First-principles data

strontium nickel antimonide Sr2Ni9Sb (Cmmm) by r2SCAN -> shear modulus G 56 GPa, E 145 GPa